CdSnP2 chalcopyrite | PBE+D3(BJ) (remark: doubtful: the gap is so narrow that the bands may be inverted) | conduction-band effective mass: 0.03 m_0 [measured: electron mass 0.035 m_e (density-of-states)]
Ga8AlInAs10 [No. 81] | DFT (PBEsol) | conduction-band effective mass: 0.03 m_0